DFT results

1. Ga2Co2Ge (P-3m1): r2SCAN density 8.23 g/cm³, cohesive energy 3.93 eV/atom, states at Fermi level 0.594 per eV per atom
2. GaSiAsO5 (P1): r2SCAN+rVV10 density 4.08 g/cm³, energy above competing phases 27 meV/atom, cohesive energy 5.34 eV/atom
3. AlNiBaSi2 (P-3m1): r2SCAN density 4.62 g/cm³, energy above competing phases 27 meV/atom, cohesive energy 4.45 eV/atom, states at Fermi level 0.34 per eV per atom
4. MoBiSbSe5 (P1): r2SCAN+rVV10 density 6.21 g/cm³, energy above competing phases 42 meV/atom, cohesive energy 3.57 eV/atom
5. PbAuScO5 (P212121), no spin: r2SCAN+rVV10 density 8.17 g/cm³, cohesive energy 4.85 eV/atom
6. ZrIn2SrN4 (R3m): r2SCAN density 6.39 g/cm³, energy above competing phases 36 meV/atom, cohesive energy 4.73 eV/atom, states at Fermi level 0.02 per eV per atom
7. Na4Cd2Bi2O (I4/mmm): r2SCAN+rVV10 density 6.06 g/cm³, energy above competing phases -13 meV/atom, cohesive energy 2.38 eV/atom
8. TlGeSe3 (P21/c): r2SCAN density 5.36 g/cm³, energy above competing phases 31 meV/atom, cohesive energy 3.06 eV/atom
9. HfN (hafnium nitride) (R-3m): r2SCAN density 13.75 g/cm³, energy above competing phases 33 meV/atom, cohesive energy 7.46 eV/atom, states at Fermi level 0.31 per eV per atom [measured: HfN (NaCl type, Fm-3m): cohesive energy = 8.03 eV per atom; HfN (fcc, Fm-3m): density = 13.94 g/cm³]
10. HfOs2Ge (Fm-3m): r2SCAN+rVV10 density 17.21 g/cm³, energy above competing phases 188 meV/atom, cohesive energy 7.31 eV/atom, states at Fermi level 0.02 per eV per atom
11. Sn2SrSe5 (Cmcm): r2SCAN density 5.56 g/cm³, energy above competing phases 80 meV/atom, cohesive energy 3.45 eV/atom
12. Cu2PtSi (C2/c): r2SCAN density 11.33 g/cm³, energy above competing phases 5 meV/atom, cohesive energy 4.87 eV/atom, states at Fermi level 0.27 per eV per atom
13. Pd3FeSi2 (P21/m): PBEsol density 9.00 g/cm³, energy above competing phases 80 meV/atom, states at Fermi level 0.35 per eV per atom
14. MgAg4CaO4 (C2221): r2SCAN density 5.91 g/cm³, energy above competing phases 44 meV/atom, cohesive energy 3.96 eV/atom
15. WAlO2Cl4 (C2/m): r2SCAN+U+rVV10 density 4.27 g/cm³, energy above competing phases 37 meV/atom
16. Ti15ScN16S8 (P3m1): r2SCAN density 4.24 g/cm³, cohesive energy 5.97 eV/atom, states at Fermi level 0.111 per eV per atom